Within HSE06 on r2SCAN geometries, an O atom (neighbours Zn at 2.05 Å (which has 4 O), In at 2.08 Å (5 O), In at 2.12 Å (5 O), In at 2.23 Å (5 O); 4.55 Å from the defect) at an O vacancy holding one H (charge 0; as H on metal; the missing O was bonded to 1 In, 2 Ga and 1 Zn; nearest metals Ga at 1.8 Å, Zn at 2.1 Å, In at 2.3 Å, Ga at 2.4 Å and In at 3.3 Å) in InGaZnO4 (amorphous) (remark: a learned potential made the glass; it may ionize in a larger cell; this form is never the stable one in HSE06) is found to have a s contribution to the local spin moment in the PAW sphere of 0.012 electrons and a p-orbital spin population in the atom's PAW sphere of 0.052 electrons. Within GGA-PBEsol, the band of the O-H stretch of weakly hydrogen-bonded OH bonded to Si (the 2nd highest in wavenumber of 3 such; one mode per cell) at the reacting site after the step Hf-O-H* + TiCl4 → Hf-O-TiCl3* + HCl (earlier: HfCl4 binds at O-H and loses Cl as HCl, then H2O replaces the grafted group's Cl with OH, releasing HCl (three times)) on OH-terminated α-cristobalite SiO2(101) with 4.9 single Si-OH groups per nm² (1.6 nm² supercell) (remark: not checked against measurements; the product may have lower forms; rough, from few k-points) is found to have an in-plane IR intensity per cell (x + y) of 400 km/mol. Within HISS, W replacing Ga near the interface of an amorphous Al2O3 layer on amorphous InGa3Zn2O8 (0.6 Å into the amorphous InGa3Zn2O8 from interface 1, at a site bonded to 4 O, Fermi level at the VBM of amorphous InGa3Zn2O8, against bcc W and α-Ga) (remark: one site in one model; includes a wider rearrangement of the stack; not converged with the cell's size; a hybrid's energy for a metal is a doubtful reference; not checked against measurements) is found to have a defect formation energy in charge state +2 of -6.12 eV. Within DD-PBE0, a-In-Si-O (In:Si = 5:1) containing an H_i defect (155-atom supercell, sample 6, EF at the CBM, referenced to ½H2) (remark: a learned potential made the glass; not checked against measurements; includes a lasting rearrangement of the glass) is found to have a lowest formation energy over all sites for a hydroxyl next to two trapped electrons at charge -1 of -0.84 eV.